compound, space group, theory, remark, result, experimental value
RuO3, P21, HSE06+D3, -, largest atomic magnetic moment 0.66 μB; saturation magnetisation μ_0M_s 0.00 T; energetic preference for ferromagnetism over the lowest-lying alternative ordering -62 meV per magnetic atom, -
BaMnTaO5, P-1, r2SCAN+U, -, largest atomic magnetic moment 3.30 μB; saturation magnetisation μ_0M_s 0.00 T; energetic preference for ferromagnetism over the lowest-lying alternative ordering -25 meV per magnetic atom, -
ZnNi3S4, Cmc2_1, r2SCAN+rVV10, -, largest atomic magnetic moment 1.28 μB; saturation magnetisation μ_0M_s 0.00 T, -
WFeBi2, C2/m, r2SCAN+rVV10, -, largest atomic magnetic moment 2.65 μB; saturation magnetisation μ_0M_s 0.00 T; magnitude of the spin polarisation of the Fermi-level density of states 0.00 %, -
Ni9N, I4/mmm, r2SCAN, the magnetic order is undecided, largest atomic magnetic moment 0.81 μB; saturation magnetisation μ_0M_s 0.00 T; magnitude of the spin polarisation of the Fermi-level density of states 0.00 %; energetic preference for ferromagnetism over the lowest-lying alternative ordering -2 meV per magnetic atom, -
SrMo2O5, C2/m, r2SCAN, -, largest atomic magnetic moment 1.23 μB; saturation magnetisation μ_0M_s 0.00 T; magnitude of the spin polarisation of the Fermi-level density of states 0.00 %, -
NpPd2Sb, P63/mmc, r2SCAN+rVV10, the magnetic order is undecided, largest atomic magnetic moment 3.71 μB; saturation magnetisation μ_0M_s 0.56 T; magnitude of the spin polarisation of the Fermi-level density of states 37 %, -
antiperovskite Mn3CuN, Pm-3m, r2SCAN, the magnetic order is undecided, largest atomic magnetic moment 3.18 μB; saturation magnetisation μ_0M_s 2.04 T; magnitude of the spin polarisation of the Fermi-level density of states 6 %; energetic preference for ferromagnetism over the lowest-lying alternative ordering 2.3 meV per magnetic atom, "Mn3CuN (tetragonal, P4/mmm): ordered moment 1.12 μB (for Mn, Mn III site, approximate)"
Ag2InSbO6, Pnma, r2SCAN+rVV10, -, largest atomic magnetic moment 0.21 μB; saturation magnetisation μ_0M_s 0.00 T; magnitude of the spin polarisation of the Fermi-level density of states 0.00 %, -
CaMnO(SeO3), P-1, r2SCAN+U, -, largest atomic magnetic moment 4.08 μB; saturation magnetisation μ_0M_s 0.00 T; energetic preference for ferromagnetism over the lowest-lying alternative ordering -83 meV per magnetic atom, -
Sr3MgIrO6, R-3c, r2SCAN, the magnetic order is undecided, largest atomic magnetic moment 0.47 μB; saturation magnetisation μ_0M_s 0.08 T; energetic preference for ferromagnetism over the lowest-lying alternative ordering 1.5 meV per magnetic atom, -
LuMgTiH7, P-3, r2SCAN+rVV10, the magnetic order is undecided, largest atomic magnetic moment 0.78 μB; saturation magnetisation μ_0M_s 0.07 T; magnitude of the spin polarisation of the Fermi-level density of states 1 %; energetic preference for ferromagnetism over the lowest-lying alternative ordering 0.0 meV per magnetic atom, -
Co4Zn5, I4/mmm, r2SCAN, -, largest atomic magnetic moment 1.89 μB; saturation magnetisation μ_0M_s 0.00 T; magnitude of the spin polarisation of the Fermi-level density of states 0.00 %; energetic preference for ferromagnetism over the lowest-lying alternative ordering -39 meV per magnetic atom, -
AgAl2O4, Pnnm, r2SCAN, -, largest atomic magnetic moment 0.49 μB; saturation magnetisation μ_0M_s 0.00 T; energetic preference for ferromagnetism over the lowest-lying alternative ordering -22 meV per magnetic atom, -
FeHgSn2, P-6m2, r2SCAN, -, largest atomic magnetic moment 2.67 μB; saturation magnetisation μ_0M_s 0.00 T; magnitude of the spin polarisation of the Fermi-level density of states 0.00 %; energetic preference for ferromagnetism over the lowest-lying alternative ordering -6 meV per magnetic atom, -
MnAlB, C2/m, r2SCAN, -, largest atomic magnetic moment 0.84 μB; saturation magnetisation μ_0M_s 0.00 T; magnitude of the spin polarisation of the Fermi-level density of states 0.00 %; energetic preference for ferromagnetism over the lowest-lying alternative ordering -73 meV per magnetic atom, -
Sc2TiMnRh2, P-3m1, PBEsol, the magnetic order is undecided, largest atomic magnetic moment 0.40 μB; saturation magnetisation μ_0M_s 0.03 T; magnitude of the spin polarisation of the Fermi-level density of states 52 %; energetic preference for ferromagnetism over the lowest-lying alternative ordering 2 meV per magnetic atom, -
Sn4C, P-3m1, r2SCAN, the magnetic order is undecided, largest atomic magnetic moment 0.20 μB; saturation magnetisation μ_0M_s 0.01 T; magnitude of the spin polarisation of the Fermi-level density of states 3 %, -
FeSnSe2O6, P-1, r2SCAN+U+rVV10, -, largest atomic magnetic moment 3.85 μB; saturation magnetisation μ_0M_s 0.00 T; energetic preference for ferromagnetism over the lowest-lying alternative ordering -68 meV per magnetic atom, -
Co6InN3, Cmmm, r2SCAN, the magnetic order is undecided, largest atomic magnetic moment 1.95 μB; saturation magnetisation μ_0M_s 0.78 T; magnitude of the spin polarisation of the Fermi-level density of states 53 %; energetic preference for ferromagnetism over the lowest-lying alternative ordering 0.0 meV per magnetic atom, -
Fe8O9(OH)6, P1, r2SCAN+U+rVV10, -, largest atomic magnetic moment 3.98 μB; saturation magnetisation μ_0M_s 0.00 T; energetic preference for ferromagnetism over the lowest-lying alternative ordering -188.3 meV per magnetic atom, -
ZrTi2O5, P21/c, r2SCAN+U, -, largest atomic magnetic moment 0.63 μB; saturation magnetisation μ_0M_s 0.00 T; energetic preference for ferromagnetism over the lowest-lying alternative ordering -20 meV per magnetic atom, -
NbMn3Os2, C2/m, r2SCAN, -, largest atomic magnetic moment 3.62 μB; saturation magnetisation μ_0M_s 0.00 T; magnitude of the spin polarisation of the Fermi-level density of states 0.00 %; energetic preference for ferromagnetism over the lowest-lying alternative ordering -175 meV per magnetic atom, -
CoGaGe, P4/nmm, r2SCAN, the magnetic order is undecided, largest atomic magnetic moment 0.75 μB; saturation magnetisation μ_0M_s 0.00 T; magnitude of the spin polarisation of the Fermi-level density of states 0.00 %; energetic preference for ferromagnetism over the lowest-lying alternative ordering -0.7 meV per magnetic atom, -
ZrTaCo2, Cmcm, PBEsol, the magnetic order is undecided, largest atomic magnetic moment 0.54 μB; saturation magnetisation μ_0M_s 0.00 T; magnitude of the spin polarisation of the Fermi-level density of states 0.00 %; energetic preference for ferromagnetism over the lowest-lying alternative ordering -4 meV per magnetic atom, -
HfMnB4, Pbam, r2SCAN, -, largest atomic magnetic moment 1.65 μB; saturation magnetisation μ_0M_s 0.00 T; magnitude of the spin polarisation of the Fermi-level density of states 0.00 %; energetic preference for ferromagnetism over the lowest-lying alternative ordering -11 meV per magnetic atom, -
Lu7ZrFe8C8, P-4m2, r2SCAN, -, largest atomic magnetic moment 1.94 μB; saturation magnetisation μ_0M_s 0.00 T; magnitude of the spin polarisation of the Fermi-level density of states 0.00 %; energetic preference for ferromagnetism over the lowest-lying alternative ordering -208.5 meV per magnetic atom, -
Y2IrO5, P-1, r2SCAN, the magnetic order is undecided, largest atomic magnetic moment 0.44 μB; saturation magnetisation μ_0M_s 0.11 T; energetic preference for ferromagnetism over the lowest-lying alternative ordering 0.0 meV per magnetic atom, -
LaCu7O12, Im-3, r2SCAN+U, -, largest atomic magnetic moment 0.84 μB; saturation magnetisation μ_0M_s 0.00 T; energetic preference for ferromagnetism over the lowest-lying alternative ordering -217 meV per magnetic atom, -
güggenite (Cu2MgO3), -, r2SCAN+U, -, largest atomic magnetic moment 0.63 μB; saturation magnetisation μ_0M_s 0.00 T; energetic preference for ferromagnetism over the lowest-lying alternative ordering -85 meV per magnetic atom, ordered moment 0.32 μB (for Cu)
YBiCo2Se5, P4/nmm, r2SCAN+rVV10, -, largest atomic magnetic moment 1.80 μB; saturation magnetisation μ_0M_s 0.00 T; magnitude of the spin polarisation of the Fermi-level density of states 0.00 %; energetic preference for ferromagnetism over the lowest-lying alternative ordering -124 meV per magnetic atom, -
Pt4Si, Pmma, r2SCAN, the magnetic order is undecided, largest atomic magnetic moment 0.25 μB; saturation magnetisation μ_0M_s 0.03 T; magnitude of the spin polarisation of the Fermi-level density of states 10 %; energetic preference for ferromagnetism over the lowest-lying alternative ordering 1 meV per magnetic atom, -